Calculated properties

r2SCAN predicts that a (20-1)-oriented surface of Ag3In8Ga in C2 has a surface energy γ of 0.59 J/m².
r2SCAN predicts that a (01-12)-oriented surface of Na2Pt3Sb in R-3m has a surface energy γ of 0.90 J/m².